Simulation summary

Crystal  System  Theory  Remark  Result
Si on Hf's site in a stack of amorphous HfO2 and amorphous SiO2 between TiN(001) electrodes with 1.7 more O per nm²  3.4 Å from the electrode's outer plane at interface 1 (with the amorphous HfO2), in the amorphous HfO2, at a site bonded to 1 N + 6 O, 8.6×10¹³ per cm²  hybrid DFT (HSE06)  one site in one model  number of Bader electrons that the electrode gains from the defect -0.04; Bader charge of the Si atom 3.28 e
O vacancy in amorphous Ta2O5 stack with TiN(001) electrodes and 5.2 extra O per nm²  2.0 Å from the outermost atomic plane of the electrode at interface 1, coordinated by 1 Ta and 1 Ti, 8.6×10¹³ cm⁻²  DFT (r2SCAN)  one site in one model  number of Bader electrons that the electrode gains from the defect 0.78; shortest distance across the vacancy, Ti-Ta 4.42 Å
substitutional Y at the Al site in an amorphous Al2O3 stack between Mo(110) electrodes with 6.2 extra O/nm²  2.4 Å from the electrode's outermost atomic layer at interface 1, bonded to 5 O, 8.9×10¹³ cm⁻²  DFT (PBEsol)  one site in one model  number of Bader electrons that the electrode gains from the defect 0.07; Bader charge of the Y atom 2.04 e
O vacancy in an O-enriched stack of amorphous SiO2 between Mo(110) electrodes, 1.8 extra O per nm²  in the a-SiO2 dielectric, 3.6 Å from the terminating plane of the electrode at interface 2, first shell of 2 Si, density per area 8.9×10¹³ cm⁻²  hybrid DFT (HSE06)  one site in one model  number of Bader electrons that the electrode gains from the defect -0.04; shortest distance across the vacancy, Si-Si 2.52 Å
interstitial O in a stack with an a-SiO2 dielectric, TaN(001) top and bottom electrodes and 4.0 extra O per nm²  2.1 Å from the terminating plane of the electrode at interface 2, density per area 8.0×10¹³ cm⁻²  LAK  one site in one model  number of Bader electrons that the electrode gains from the defect -0.84; Bader charge of the O atom -0.97 e
Si on Hf's site in a stack of monoclinic HfO2(010) between Pt(111) electrodes  in m-HfO2, 3.2 Å from the outermost atomic plane of the electrode at interface 1, coordinated by 7 O, 9.4×10¹³ cm⁻²  hybrid DFT (HSE06)  one site in one model; the defect moves or rebonds away from this site; run without spin  number of Bader electrons that the electrode gains from the defect -0.10; Bader charge of the Si atom 3.30 e
Si on Hf's site in a stack of amorphous HfO2 between TaN(001) electrodes  2.4 Å from the outermost atomic plane of the electrode at interface 1, coordinated by 1 N and 6 O, 8.0×10¹³ cm⁻²  hybrid DFT (HSE06)  one site in one model  number of Bader electrons that the electrode gains from the defect 1.35; Bader charge of the Si atom 3.25 e
substitutional La at the Hf site in an amorphous HfO2 stack between W(110) electrodes with 6.2 extra O/nm²  2.7 Å from the electrode's outermost atomic layer at interface 1, bonded to 7 O, 8.8×10¹³ cm⁻²  DFT (r2SCAN)  one site in one model  number of Bader electrons that the electrode gains from the defect -0.09; length of the La atom's shortest bond, to O 2.33 Å; Bader charge of the La atom 2.09 e
Cl on O's site in a stack of amorphous Al2O3 between Ru(0001) electrodes  2.0 Å from the outermost atomic plane of the electrode at interface 1, coordinated by 2 Al and 1 Ru, 10.5×10¹³ cm⁻²  LAK  one site in one model; the defect moves or rebonds away from this site  number of Bader electrons that the electrode gains from the defect 0.68; Bader charge of the Cl atom -0.59 e
substitutional Ti at the Hf site in an amorphous HfO2 stack between TiN(001) electrodes with 5.2 extra O/nm²  2.6 Å from the outermost atomic plane of the electrode at interface 1, coordinated by 1 N and 7 O, 8.6×10¹³ cm⁻²  LAK  one site in one model  number of Bader electrons that the electrode gains from the defect -0.03; Bader charge of the Ti atom 2.36 e
interstitial H in a stack of orthorhombic Hf0.5Zr0.5O2 between TiN(111) electrodes with 5.6 more O per nm²  5.6 Å from the electrode's outer plane at interface 1, in the orthorhombic Hf0.5Zr0.5O2, 6.3×10¹³ per cm²  DFT (r2SCAN)  one site in one model  number of Bader electrons that the electrode gains from the defect -0.38; Bader charge of the H atom -0.54 e; length of the H atom's shortest bond, to Zr 2 Å
N on O's site in a stack of amorphous SiO2 between TiN(001) electrodes with 1.7 more O per nm²  1.9 Å from the electrode's outer plane at interface 1, at a site bonded to 2 Si + 1 Ti, 8.6×10¹³ per cm²  DFT (r2SCAN)  one site in one model  number of Bader electrons that the electrode gains from the defect -0.44; length of the N atom's shortest bond, to Si 1.64 Å; Bader charge of the N atom -2.20 e